Computed values

Crystal  Symmetry  Method  Result
Ag2 Cu1 Zn1  P4mm  r2SCAN  interband ε2 (0.5 eV) 19; interband ε2 (0.75 eV) 24; interband ε2 (1 eV) 24; interband ε2 (1.25 eV) 14; interband ε2 (1.5 eV) 9.2; interband ε2 (2 eV) 2.7
Ge2 Pt7 Ti1  I4/mmm  r2SCAN  interband ε2 (0.5 eV) 46; interband ε2 (0.75 eV) 27; interband ε2 (1 eV) 25; interband ε2 (1.25 eV) 32; interband ε2 (1.5 eV) 42; interband ε2 (2 eV) 30
As1 B2 Mg2 Ni5  P4/mbm  r2SCAN  interband ε2 (3 eV) 10; interband ε2 (5 eV) 8.6
B8 Fe3 Ta7  P6/mmm  r2SCAN  interband ε2 (0.5 eV) 62; interband ε2 (0.75 eV) 46; interband ε2 (1 eV) 40; interband ε2 (1.25 eV) 36; interband ε2 (1.5 eV) 31; interband ε2 (2 eV) 20
Ca2 La1 Zn4  Immm  r2SCAN  interband ε2 (3 eV) 3.9; interband ε2 (5 eV) 5.5
Ac1 Ge2 Li1 Pd2  P-3m1  r2SCAN  interband ε2 (3 eV) 7.2; interband ε2 (5 eV) 6.8
Ru4 Sc1 Ti3  Pmmm  r2SCAN  interband ε2 (3 eV) 26; interband ε2 (5 eV) 14
Pt3 Rh1 Si4 Y2  P-4m2  r2SCAN  interband ε2 (3 eV) 11; interband ε2 (5 eV) 8.1
Ba1 Ga2 Sn2  I4/mmm  r2SCAN  interband ε2 (0.5 eV) 28; interband ε2 (0.75 eV) 12; interband ε2 (1 eV) 9.0; interband ε2 (1.25 eV) 9.0; interband ε2 (1.5 eV) 15; interband ε2 (2 eV) 28
Al3 Mo1 Sc2  R-3m  r2SCAN  interband ε2 (0.5 eV) 47; interband ε2 (0.75 eV) 30; interband ε2 (1 eV) 26; interband ε2 (1.25 eV) 22; interband ε2 (1.5 eV) 21; interband ε2 (2 eV) 18
Ga1 Mn1  I4/mmm  r2SCAN  interband ε2 (0.5 eV) 49; interband ε2 (0.75 eV) 28; interband ε2 (1 eV) 27; interband ε2 (1.25 eV) 21; interband ε2 (1.5 eV) 21; interband ε2 (2 eV) 23
Ca1 La2 N1  R3m  r2SCAN+rVV10  interband ε2 (0.5 eV) 50; interband ε2 (0.75 eV) 40; interband ε2 (1 eV) 35; interband ε2 (1.25 eV) 22; interband ε2 (1.5 eV) 16; interband ε2 (2 eV) 7.6
Ga8 Zn1  I4/mmm  r2SCAN  interband ε2 (0.5 eV) 170; interband ε2 (0.75 eV) 109; interband ε2 (1 eV) 77; interband ε2 (1.25 eV) 66; interband ε2 (1.5 eV) 47; interband ε2 (2 eV) 16
Fe3 Mn2 Zn1  P4/mmm  r2SCAN  interband ε2 (3 eV) 12; interband ε2 (5 eV) 7.6
YRh4CuSn2  R-3m  r2SCAN  interband ε2 (0.5 eV) 44; interband ε2 (0.75 eV) 30; interband ε2 (1 eV) 23; interband ε2 (1.25 eV) 25; interband ε2 (1.5 eV) 17; interband ε2 (2 eV) 19
Nb1 Ru6 Ta5  Immm  r2SCAN  interband ε2 (0.5 eV) 57; interband ε2 (0.75 eV) 29; interband ε2 (1 eV) 31; interband ε2 (1.25 eV) 34; interband ε2 (1.5 eV) 35; interband ε2 (2 eV) 29